DFT results

bare W(110), ordered monolayer of the thiol C11H24S (R-SH → RS* + ½ H2, R = undecyl), 3.54 molecules per nm², 1 per cell; rev-vdW-DF2 (remark: this kind of calculation missed its lab check; such changes were mostly too negative); change in work function on coating: -1.76 eV
bare (-111)-oriented monoclinic HfO2 surface, ordered monolayer of the sulfonic acid C4H10O3S (R-SO3H → RSO3* + H*, R = butyl, H* on a surface anion), 4.58 molecules per nm², 2 per cell; BEEF-vdW on rev-vdW-DF2 geometries (remark: this kind of calculation missed its lab check; such changes were mostly too negative); change in work function on coating (the step in the vacuum level, with no band bending): -0.98 eV